Simulation summary

crystal; symmetry; method; remark; energy relative to the composition-weighted average of Cu2AlGaO4 and Cu2AlInO4 in their P2/m forms [meV atom⁻¹]
Cu4Al2InGaO8; C2/m, No. 12; r2SCANh; doubtful: it includes the strain energy of another functional's geometry; 15.43